First-principles data

With r2SCAN, we obtain for the (011) facet of CdCu2In2Se5 (C2221) a VBM depth below vacuum of 5.16 eV.

With r²SCAN+rVV10, we obtain for Pm-3m ZrIr3(100)/Pnma Cs2S(001) (remark: this method failed a lab check: work of separation) an ideal work of separation (W_sep) of 1.58 J m⁻².